First-principles data

amorphous WO3 with 4.1 OH per nm² (a model of tungsten's native oxide) versus methylated amorphous SiO2 (a model of SiOCH), with 2.8 Si-CH3 and 1.4 OH per nm², initial uptake of bis(ethylcyclopentadienyl)ruthenium after the inhibitor trimethoxy(propyl)silane (100 Pa; a full layer wherever it stays), precursor supplied at 10 Pa by transition-state theory on rev-vdW-DF2//r²SCAN+rVV10 (no better than guessing on published processes) (remark: this method missed its lab check on sticking probabilities; first steps on ideal surfaces, not a film's selectivity; one patch of a glass that a learned potential made; the slab may have a lower form; this approach missed its lab check on selectivity; uptake on SiOCH may be too high; uptake on oxidised W is rough) => decimal log of the ratio of uptake rates on oxidized W and on SiOCH at 250 °C -12.6, decimal log of the ratio of uptake rates on oxidized W and on SiOCH at 350 °C -11.3